## IrSi2 (Fm-3m)
PBE results
formation energy from the elements: -0.50 eV per atom

## MnFeF4 (C2/m)
r²SCAN+U results
formation energy from the elements: -2.68 eV per atom

## LiMg6GaO8 (Fm-3m)
HSE06 results
formation energy from the elements: -2.62 eV per atom

## MnNiRuSb (F-43m)
r2SCAN results
formation energy from the elements: -0.13 eV per atom

## CaMg2MnH8 (P-3m1)
r2SCAN results
formation energy from the elements: -0.33 eV per atom

## KNaMn2O4 (C2/m)
r²SCAN+rVV10 results
formation energy from the elements: -2.06 eV per atom

## TaO (Pm-3m)
r2SCAN results
formation energy from the elements: -2.16 eV per atom

## CsCdAs (P-6m2)
HSEsol results
formation energy from the elements: -0.46 eV per atom

## Lu3Au3Sb4 (I-43d)
r2SCAN results
formation energy from the elements: -0.79 eV per atom

## MnVO3 (Cc)
r²SCAN+rVV10 results
formation energy from the elements: -2.41 eV per atom

## CoPt2O6 (P-31m)
r2SCAN results
formation energy from the elements: -0.70 eV per atom

## RbMo2Br4Cl3 (C2)
r²SCAN+rVV10 results
formation energy from the elements: -1.18 eV per atom

## Hg3Re2O8S2 (R-3m)
HSE06 results
formation energy from the elements: -1.12 eV per atom

## Ca3Mg2Si2B12 (I4/mmm)
r2SCAN results
formation energy from the elements: -0.43 eV per atom

## PbSeO3 (P21/m)
r2SCAN results
formation energy from the elements: -1.12 eV per atom
experiment: formation enthalpy -127.3 kcal/mol, or -1.104 eV/atom (298 K)

## spinel Tm2MgSe4
HSEsol results
formation energy from the elements: -1.93 eV per atom